Calculated properties

crystal	space group	functional	result
Rh3CuZn4	I4/mmm	r²SCAN	DOS at EF 0.25 per eV per atom
Sc3AsP2	P-3m1, no. 164	r²SCAN	bulk modulus B0 99 GPa